First-principles data

Calculations on La$_2$W$_2$C$_3$ (space group C2/m) with r2SCAN meta-GGA yield a calculated energy band gap of 0.00 eV.
Calculations on KScMo$_2$O$_8$ (space group P$\bar{3}$m1) with r2SCAN meta-GGA yield a formation energy of -2.59 eV/atom.
With r2SCAN+rVV10, we obtain for a (105)-oriented surface of Sr$_2$Ti$_2$As$_2$H$_3$ (space group I4/mmm) a γ$_{surf}$ of 1.29 J/m2.
With r2SCAN meta-GGA, we obtain for Ba3Mo2O9 (space group P63/mmc) a density of 6.05 g cm⁻³, a formation energy with respect to competing phases of 14 meV/atom and an E$_{coh}$ per atom of 5.85 eV/atom.
Calculations on YPt (space group Pm$\bar{3}$m) with GGA-PBE yield a density of 11.00 g cm⁻³, a formation energy with respect to competing phases of 68 meV/atom, an E$_{coh}$ per atom of 6.06 eV/atom and a DOS at E$_F$ of 0.54 per eV per atom.
With VASP (mBJ), we obtain for 1.1 µm of AlGaAs2, doped to 1e15 cm⁻³ a V$_{BR}$ of 45.4 V, an electron drift velocity at the onset of breakdown of 0.521 10⁷ cm/s and a field at which the hole impact ionization coefficient reaches 10⁴ cm⁻¹ of 0.456 MV/cm.
Calculations on a (110)-oriented surface of CsSiHSe (space group P2$_1$/m) with r2SCAN+rVV10 (remark: perhaps lowered by a distortion) yield a γ$_{surf}$ of 0.35 J/m2.
Calculations on the (001) surface of La3Ni2B2N3 (space group I4/mmm) with RPBE yield a RPBE activation energy for H$_2$ dissociation from the gas phase of 0.25 eV, a transition-state energy E$_{TS}$ for dissociative adsorption of H$_2$ with the RPBE functional of 0.25 eV and a dissociative chemisorption energy of H$_2$ with fragments on neighbouring sites at the RPBE level of -0.19 eV.
With r2SCAN+rVV10, we obtain for antiperovskite Sc$_3$InB a magnetic moment per atom of 0.00 μB/atom.
Calculations on Pd$_5$InP (space group P4/mmm) with r2SCAN meta-GGA yield a magnetic moment per atom of 0.00 μB/atom.
With r2SCAN meta-GGA, we obtain for Na$_2$PtH$_6$ (space group Fm$\bar{3}$m) a cell volume per atom of 10.7 Å3/atom.
Calculations on a Σ5(310) Co boundary containing B and W solutes with VASP (PBEsol) yield a specific grain-boundary energy of -0.688 J/m2, a work of separation of 5.97 J/m2 and a GB expansion of 1.03 Å.
Calculations on the (112) surface of InPS4 (space group I-4) with r2SCAN+rVV10 yield a γ$_{surf}$ of 0.49 J/m2.
With an optimally tuned hybrid with spin-orbit coupling, we obtain for YSb$_2$O$_4$Cl (space group P4/mmm) a calculated energy band gap of 2.04 eV.
Calculations on SrNdThAl$_6$ (space group P6mm) with r2SCAN meta-GGA yield a formation energy of -0.42 eV/atom.
With r2SCAN+rVV10, we obtain for the (01-18) surface of AuThN (space group R-3m) a γ$_{surf}$ of 1.05 J/m2.
With r2SCAN+rVV10, we obtain for K$_2$CuVSe$_4$ (space group Fddd) a density of 3.95 g cm⁻³, a formation energy with respect to competing phases of -17 meV/atom and an E$_{coh}$ per atom of 3.76 eV/atom.
Calculations on Hf2Be2I (space group P-6m2) with GGA-PBE yield a formation energy of -0.23 eV/atom.
With r2SCAN meta-GGA, we obtain for the Cl–Ge$_5$–NC film with a strain of −2% and hole doping of 25×10¹² cm⁻² a ΔE$_g$ (Stark) of -36 meV, a gate voltage V$_g$ of -3.14 V and a capacitance-equivalent oxide thickness of 1.55 nm.
With r2SCAN meta-GGA, we obtain for LiY$_2$CCl$_2$ (space group P$\bar{3}$m1) a density of 3.98 g cm⁻³, a formation energy with respect to competing phases of 2 meV/atom, an E$_{coh}$ per atom of 4.91 eV/atom and a DOS at E$_F$ of 0.24 per eV per atom.
With r2SCAN meta-GGA, we obtain for NaVN2 (space group I-42d) a formation energy of -0.90 eV/atom.
Calculations on a (111)-oriented surface of IrCu$_7$ (space group Fm$\bar{3}$m) with RPBE yield a DFT-RPBE adsorption energy E$_{ads}$ of C of 2.48 eV.
Calculations on Y$_2$Zr$_3$C$_4$ (space group R$\bar{3}$m) with r2SCAN meta-GGA yield a density of 5.70 g cm⁻³, a formation energy with respect to competing phases of 31 meV/atom, an E$_{coh}$ per atom of 6.97 eV/atom and a DOS at E$_F$ of 0.29 per eV per atom.
Calculations on Ca7Ag4Si4 (space group Imm2) with r2SCAN meta-GGA yield a magnetic moment per atom of 0.00 μB/atom.
With GGA-PBE, we obtain for MgCr$_2$Ge$_2$ (space group I4/mmm) a cell volume per atom of 16.6 Å3/atom.
Calculations on a (210)-oriented surface of YbPtGa (space group Pnma) with RPBE yield a DFT-RPBE adsorption energy E$_{ads}$ of C of 2.85 eV, a DFT-RPBE adsorption energy E$_{ads}$ of O of -0.57 eV and a RPBE adsorption energy difference E$_{ads}$(C) − E$_{ads}$(O) of 3.42 eV.
Calculations on NaAs$_4$O$_6$Br (space group P6/mmm) with optB86b-vdW yield a magnetic moment per atom of 0.00 μB/atom.
Calculations on MgAu$_8$ (space group C2/m) with r2SCAN meta-GGA yield a formation energy of -0.16 eV/atom.
With a learned potential, on a structure that the potential relaxed and DFT didn't, we obtain for ordered Cs$_2$Cd$_{0.5}$Zn$_{0.5}$O$_2$ (space group P2$_1$2$_1$2) a volume of the MLFF-optimized structure without DFT optimization of 22.32 Å3/atom, a MLFF formation energy E$_{form}$ of the MLFF-optimised structure without DFT re-optimisation of -1.386 eV/atom and a MLIP energy above competing phases (MLIP-relaxed structure, no DFT relaxation) of 24 meV/atom.
With GGA-PBE, we obtain for the (111) surface of Li2Ba2Ge3 (space group Cmcm) a vacuum work function of 2.65 eV.
With vdW-DF-cx, we obtain for Rb$_2$GeCl$_6$ (space group Fm$\bar{3}$m) a magnetic moment per atom of 0.00 μB/atom.
Calculations on H at an interstitial site (H$_{i}$) in NdPt$_2$Ge$_2$ (space group P4/nmm) with r2SCAN meta-GGA (remark: 4f moments left out) yield a binding energy for single-H insertion of -0.31 eV, a lattice volume expansion due to a single hydrogen interstitial of 2.6 Å3 and a M$_{tot}$(host cell + one H atom) − M$_{tot}$(host cell) of 0.00 μ_B.